Computed values

Ru(CO)5(ads) → Ru(CO)4(ads) + CO(ads) on H-covered Ru(0001), initial H coverage 10.1 atoms nm⁻², 1.59 nm² surface supercell
functional: harmonic transition-state theory on optB88-vdW//rev-vdW-DF2
remark: the same calculation in rev-vdW-DF2 missed its lab check on clean surfaces' barriers; a ligand is bound by another atom than usual; an adsorbed state may be short-lived; it may split as it lands; the search may have missed a lower arrangement of the layer; may be too fast, as any rise to the separated fragments isn't counted
log10 of the forward rate coefficient in s⁻¹ at 200 °C: 12.9
log10 of the forward rate coefficient in s⁻¹ at 300 °C: 13.1
log10 of the forward rate coefficient in s⁻¹ at 400 °C: 13.1

bare CoSi2(111), ending in a Si-Co-Si trilayer, ordered monolayer of the amine C4H11N (R-NH2 → RNH2*, R = butyl), Γ = 5.47 molecules nm⁻², 2/cell
functional: r2SCAN+rVV10 on rev-vdW-DF2 geometries
remark: not checked against measurements; not every molecule is bonded to the surface
grafting energy per molecule from the vapour onto the ungrafted surface (favourable when negative): -0.97 eV

Mn-for-Ti substitutional defect at the coincidence heterointerface between C54 TiSi2(001) and Ta-terminated WC-type TaN(0001), one solute in every 1.38 nm², 7:19 surface cells coincident, 4.2° twist, TaN lattice strained by -1.2% and -1.8%, axes ordered from a (shortest) to c (longest)
functional: RPBE
remark: the same calculation in r2SCAN missed its lab check; an idealized interface, with no sites tried inside the TaN; the conductor would break within itself first
Δ(2γ_int) per solute atom in the Rice-Wang model, solute on the TiSi2 fracture surface (negative = embrittling): -0.29 eV

rhodium monosilicide (RhSi) (space group Pnma, no. 62), Ca diffusion by exchange with a vacancy, substitutional on the Si site, paired with a Si vacancy, b < a < c setting, chemical potentials limited by the elemental phases or spontaneous vacancy formation, competing compounds neglected
functional: PBEsol on r2SCAN geometries
remark: the same calculation in r2SCAN missed its lab check; an upper bound; diffusion in real samples may be far faster
activation energy of diffusion with equilibrium vacancies, Rh-rich: 2.27 eV
activation energy of diffusion with equilibrium vacancies, Si-rich: 4.04 eV

gas-phase reaction between HfI4 and SiF2 yielding the insertion product Hf(SiF2I)I3
functional: ωB97X-D3(BJ)
remark: the bond is only partly broken in the product
r(Hf···I) in the product (cleaved bond): 2.83 Å
Mayer bond order (MBO) of the cleaved Hf–I bond in the product: 0.72
length of the new hafnium–silicon bond in the reaction product: 2.68 Å
MBO of the newly formed Hf–Si bond in the product: 0.75
length of the new silicon–iodine bond in the reaction product: 2.66 Å
MBO of the newly formed Si–I bond in the product: 0.67

baddeleyite-type hafnium(IV) oxide, Nb_Hf–N_i pair, charge -1, spin 1/2, about C1 symmetry, nucleus: N with 1 O at 1.43 Å, 1 Nb at 2.10 Å and 2 Hf at 2.12 to 2.18 Å, part of the defect, 2.1 Å from the atom with the most spin
functional: r2SCAN on HSE06 geometries
remark: this charge is never the stable one; in a test radical the isotropic part was over 25% off the all-electron value
a_iso(¹⁴N): -1.63 MHz
nitrogen-14 anisotropic hyperfine parameter (A∥ − a)/2: 1.24 MHz

bixbyite dysprosium sesquioxide, Li_Dy center, 8a site, 6-fold coordinated by O, average neighbour distance 2.28 Å, with elemental reservoirs
functional: rev-vdW-DF2 with HSE06 band edges
remark: the guest's 4f shell is frozen; not checked against measurements
defect formation energy E^f for a mid-gap Fermi level: 6.00 eV
favored charge state for the Fermi level at the gap center: -2 e

Si2N2O (space group Cmc21), F on O's site next to N on O's site, charge +1, spin 1/2, about Cs symmetry, nucleus: Si with 1 O at 1.62 Å and 3 N at 1.71 to 1.74 Å, 4.18 Å from the atom with the most spin, mean of 2 alike
functional: HSE06
remark: the isotropic part lacks core polarization
²⁹Si a_iso: -3.43 MHz
b(²⁹Si) (A∥ = a + 2b): -0.54 MHz

amorphous indium gallium zinc oxide with an atomic ratio of In:Ga:Zn = 1:4:1, Zn atom (neighbours O at 1.92, 1.99 and 2.00 Å; H at 1.78 Å; nearest metal In at 2.90 Å; 1.78 Å from the defect) at interstitial H (charge -1; as H on metal; nearest metals Zn at 1.8 Å, In at 1.9 Å, Ga at 2.9 Å, Zn at 2.9 Å and In at 3.1 Å)
functional: r2SCAN ΔSCF
remark: not checked against measurements; a learned potential made the glass; usually not the lowest form at this charge; without the cell's charged background, about 0.2 eV higher per unit of positive charge
zinc 2p core-level binding energy minus its mean value in the film without defects: 0.03 eV

gaseous As(NCO)3, name: tris(isocyanato)arsine
functional: binary-encounter-Bethe (BEB) theory on G0W0 levels//ωB97X-D3(BJ)
remark: not checked against measurements
electron-impact ionisation rate coefficient for Maxwellian electrons at kT = 2 eV: 1.9e-16 m³/s
electron-impact ionisation rate coefficient for Maxwellian electrons at kT = 3 eV: 2e-15 m³/s
electron-impact ionisation rate coefficient for Maxwellian electrons at kT = 5 eV: 1.5e-14 m³/s
electron-impact ionisation rate coefficient for Maxwellian electrons at kT = 10 eV: 9.3e-14 m³/s

NiSi(010) (clean surface, Pnma indexing, b = shortest axis), surface Si atom (bonded to 4 Ni and Si, and to C of the adsorbate; 0.1 Å above the adsorbate-free surface's top heavy atom; one of 2 alike) beside intact adsorbed CpH, coverage 0.89 × 10¹⁴ cm⁻²
functional: r2SCAN on r2SCAN+rVV10 geometries
remark: the thin slab distorts; the surface is metastable, as it has a lower form
atoms-in-molecules (AIM) charge on Si in the ground state: 0.96 e
atoms-in-molecules (AIM) charge on Si with the core vacancy present and its charge counted: 0.01 e

fully strained Al0.25Ga0.75N epilayer on GaN(0001), Ga atom (bonded to 3 N at 1.97 to 2.08 Å and 1 Ga at 2.67 Å; 1.8 Å from the defect's centre; 0.9 Å into the GaN from the interface at the Ga face (0001) of GaN) at an N vacancy (charge -1; 1.6 Å into the GaN from the interface at the Ga face (0001) of GaN) in a stack
functional: PBEsol ΔSCF on HSE06 geometries
remark: atoms' shifts narrowly missed their lab check; one small model of the interface; the alloy is an ordered stand-in
ΔBE (Ga 2p, same atom, with defect minus without): -0.79 eV
Ga 2p ΔBE, initial-state part (with defect minus without, same atom): -0.29 eV
ΔEB^final(Ga 2p), screening term only, vs. the same atom without the defect: -0.50 eV

amorphous indium gallium zinc oxide with an atomic ratio of In:Ga:Zn = 4:2:3, In atom (bonded to 5 O; to 6 O without the defect; 3.54 Å from the defect) at an O vacancy with one H 2.8 Å away (charge -1; as H on metal; the missing O was bonded to 3 In; the metals nearest to the vacant site are In at 1.9 Å, In at 2.0 Å, In at 2.5 Å, In at 3.1 Å and In at 3.2 Å)
functional: LAK on r2SCAN geometries
remark: such values missed their lab check, which had only other elements; a learned potential made the glass; metals trap two of the electrons, and in HSE06 such forms are almost never as stable as charge +1
¹¹⁵In C_Q: 274 MHz

α-Al2O3 (space group R-3c), F on O's site next to Hf on Al's site, charge -1, spin 1/2, about C1 symmetry
functional: HSE06
total net spin on aluminum atoms: 0.20 electrons
total net spin on fluorine atoms: 0.07 electrons
total net spin on hafnium atoms: 0.51 electrons
total net spin on oxygen atoms: 0.22 electrons

aqueous-phase scission of the germanium–silicon bond in Ge(SiH3)(OH)F-SiH3 (a molecular model for SiGe) by HF, 3 additional explicit H₂O, etchant at 1 mol L⁻¹, associative reaction path
functional: PBE0-D3(BJ)/SMD//B3LYP-D4
remark: this method missed its lab check; ωB97M-V's barriers for Ge and SiGe are far above those from measured etch rates
free energy of activation ΔG_act (25 °C, max. rise from reactants or any prior minimum): 155.3 kJ/mol
log10(k_Eyring/s⁻¹) per bond at 25 °C with 1 mol/L etchant: -14.4

gallium monoarsenide (GaAs), K diffusing interstitially, path: the lowest for long-range travel, charge +1
functional: HSE06
remark: the same calculation in r2SCAN missed its lab check
lowest eigenvalue of the saddle-point elastic dipole tensor relative to the orientation-averaged ground state (positive for lattice expansion): -5.0 eV
ΔP2 (ΔP1 ≤ ΔP2 ≤ ΔP3), principal values of the saddle-point elastic dipole minus the orientation-averaged ground-state dipole, positive = expansive: -4.0 eV
largest principal value of the saddle-point elastic dipole tensor relative to the orientationally averaged ground-state dipole tensor (positive for lattice expansion): 13.1 eV